Formula  Space group  Case  expt.  Theory  Calculated electronic band gap [eV]
rhombohedral Rb3LuCl6  R-3, #148  -  -  HSE  6.43
tetragonal AuIn4AlSe8  P-42m, #111  -  -  MGGAC  1.05
tetragonal HfSnSi2O8  I-4m2, #119  -  -  SG4  2.91
cubic Pd3Ag  Pm-3m, #221  -0.75% biaxial strain parallel to (001)  -  GGA-PBEsol  0.00
trigonal Cu2Ga  P-3m1, #164  -  -  MS-PBEl  0.00
orthorhombic Lu2S2Te  Immm, #71  -  -  LMBJ  2.58
Zr2ZnAl3  R-3m  -  -  SCAN  0.00
trigonal Rh2Al2Sn  P-3m1, #164  constrained to the Rh2In2Sn lattice  -  HSE  0.00
MoRu  P21/m  -  Mo0.5Ru0.5 (alloy): band gap 0 eV (a metal, no gap)  r²SCAN  0.00
PtS  P42/mmc  -4.5% biaxial strain in the (100) plane, other dimensions held  unstrained PtS (tetragonal, B17, P42/mmc): optical gap 0.8 eV (polycrystal)  r²SCAN  0.81
orthorhombic MgCd3F8  Immm, #71  -  -  DD-RSH-CAM  9.51
tetragonal Pd3FeZn2  P4/mmm, #123  -  -  HSEsol  0.00